Calculated properties

When Y2TaNbSn2 (P-4m2) (+1.5% [110]/[001] shear strain) is calculated with HISS, the density of states within about 0.2 eV of the Fermi level is 0.802 states/eV per atom, the energy relative to the unstrained cell is 0.936 meV/atom and the shear stress is 0.849 GPa. When InGaAs2 (Cmmm) (lattice fixed to that of InGaSb2) is calculated with r2SCAN (remark: doubtful: it relaxed to a cell whose proportions differ from the given one's by over 8%), the density of states within about 0.2 eV of the Fermi level is 0.416 states/eV per atom.